First-principles data

r2SCAN+rVV10 gives EtSH adsorbed on fluorinated α-Al2O3(0001), with 5.1 terminal F and 5.1 bridging F per nm² (coverage 0.73 per nm², intact) a net atoms-in-molecules (Bader) charge on the adsorbate of 0.08 e and an adsorbate-induced shift of the vacuum level of -1.22 eV. LAK with a full core hole on r2SCAN geometries gives an O atom (neighbours Zn at 1.92 Å (which has 4 O), In at 2.12 Å (5 O), In at 2.20 Å (6 O)) in amorphous In-Zn oxide (In:Zn = 5:1) (defect-free, quenched sample 3, 1 eV broadening, energy scale calibrated to ZnO's measured peak) (remark: not checked against measurements; a learned potential made the glass) an O K-edge absorption cross section at the 1st of 2 peaks of 0.80 Mb and an O K-edge absorption cross section at the 2nd of 2 peaks of 0.67 Mb.